TiNbRu<sub>4</sub>Al<sub>2</sub> (R-3m, #166) by r²SCAN (remark: doubtful) => density of states N(E) averaged over approximately E<sub>F</sub> ± 0.4 eV 0.457 states/eV per atom
Si<sub>5</sub>C (I-4m2, #119) by RPBE => density of states N(E) averaged over approximately E<sub>F</sub> ± 0.4 eV 0.083 states/eV per atom
Li<sub>2</sub>Mg (Cmcm, #63), (100) surface plane, 4.9 Å thick layer by r²SCAN => density of states N(E) averaged over approximately E<sub>F</sub> ± 0.4 eV 0.521 states/eV per atom
AgCuAl<sub>2</sub> (P4mm, #99) by rSCAN => density of states N(E) averaged over approximately E<sub>F</sub> ± 0.4 eV 0.344 states/eV per atom
NiCo<sub>2</sub>S<sub>4</sub> (I4<sub>1</sub>/amd, #141), Sn<sub>Co</sub>, substitution level 1/8 by r²SCAN => density of states N(E) averaged over approximately E<sub>F</sub> ± 0.4 eV 0.566 states/eV per atom
Ga<sub>2</sub>Al<sub>2</sub>N<sub>3</sub>P (P3m1, #156), S<sub>P</sub>, substitution level 1/4 by GGA-PBEsol => density of states N(E) averaged over approximately E<sub>F</sub> ± 0.4 eV 0.106 states/eV per atom
PbSi3C3Sn (Pm) by rSCAN => density of states N(E) averaged over approximately E<sub>F</sub> ± 0.4 eV 0.223 states/eV per atom
Fe2Ni2Tl2Te3S (C2) by GGA-PBEsol (remark: not the ground state) => density of states N(E) averaged over approximately E<sub>F</sub> ± 0.4 eV 0.854 states/eV per atom, spin polarization P close to the Fermi level -6.73 %, maximum site-projected spin moment 1.977 μB, energy of mixing ΔE<sub>mix</sub> (reference states: FeNiTlS<sub>2</sub> and FeNiTlTe<sub>2</sub>, both in space group I-4m2) 9.928 meV per atom
HfNbN<sub>2</sub> (P3m1, #156), Ta<sub>Hf</sub>, substitution level 1/9 by RPBE => density of states N(E) averaged over approximately E<sub>F</sub> ± 0.4 eV 0.332 states/eV per atom
Li<sub>4</sub>MgHg<sub>2</sub>Ge (R3m, #160), V<sub>Li</sub> (q = 0) (next to 3 Ge, 4 Hg, 4 Li and 3 Mg), calculated in a cell of 32 atoms by r2SCAN+D3(BJ) => density of states N(E) averaged over approximately E<sub>F</sub> ± 0.4 eV 0.242 states/eV per atom
Mn<sub>3</sub>Au<sub>3</sub>Sn<sub>2</sub> (Amm2, #38) by AM05 => density of states N(E) averaged over approximately E<sub>F</sub> ± 0.4 eV 0.705 states/eV per atom, spin polarization P close to the Fermi level -47.21 %, maximum site-projected spin moment 3.693 μB
Ti<sub>9</sub>WGe<sub>6</sub> (Amm2, #38), W<sub>Ti</sub> (q = 0) (site 4 of 4), calculated in a cell of 32 atoms by r²SCAN => density of states N(E) averaged over approximately E<sub>F</sub> ± 0.4 eV 0.743 states/eV per atom
LaSb<sub>2</sub>As<sub>3</sub> (Amm2, #38), Sn<sub>As</sub> (next to 6 Sb), +1.5% biaxial strain in the (10-10) plane (indexed on the ordered cell), 16.7% Sn doping by WC+SOC => density of states N(E) averaged over approximately E<sub>F</sub> ± 0.4 eV 0.480 states/eV per atom
D019 ZrNi3 (P63/mmc) by optB88-vdW => density of states N(E) averaged over approximately E<sub>F</sub> ± 0.4 eV 0.358 states/eV per atom
Re<sub>24</sub>Ti<sub>5</sub> (I-43m, #217) by GGA-PBEsol => density of states N(E) averaged over approximately E<sub>F</sub> ± 0.4 eV 0.807 states/eV per atom
Al<sub>3</sub>NPSb (Cm, #8) by GGA-PBEsol => density of states N(E) averaged over approximately E<sub>F</sub> ± 0.4 eV 0.179 states/eV per atom
RbBiO<sub>3</sub> (Pm-3m, #221) by GGA-PBE => density of states N(E) averaged over approximately E<sub>F</sub> ± 0.4 eV 0.314 states/eV per atom
WS2O (P4/mmm) by r²SCAN => density of states N(E) averaged over approximately E<sub>F</sub> ± 0.4 eV 0.284 states/eV per atom
NbW3Se8 (Pmm2) by r2SCAN+rVV10 => density of states N(E) averaged over approximately E<sub>F</sub> ± 0.4 eV 0.261 states/eV per atom
HfZrNb2O8 (Pm) by GGA-PBEsol (remark: doubtful) => density of states N(E) averaged over approximately E<sub>F</sub> ± 0.4 eV 0.421 states/eV per atom
LaB<sub>6</sub> (Pm-3m, #221), V<sub>B</sub> (q = 0), calculated in a cell of 28 atoms by SCAN => density of states N(E) averaged over approximately E<sub>F</sub> ± 0.4 eV 0.160 states/eV per atom
WIrO4 (Cmmm), neutral Ir-on-W antisite, 24-atom cell by GGA-PBEsol => density of states N(E) averaged over approximately E<sub>F</sub> ± 0.4 eV 0.339 states/eV per atom
CuSnO<sub>2</sub> (P4mm, #99), Sb<sub>Cu</sub>, substitution level 1/8 by optB88-vdW => density of states N(E) averaged over approximately E<sub>F</sub> ± 0.4 eV 0.228 states/eV per atom
Be3Cu (C2/m), neutral Be vacancy (site 1 of 3), 24-atom cell by GGA-PBE => density of states N(E) averaged over approximately E<sub>F</sub> ± 0.4 eV 0.179 states/eV per atom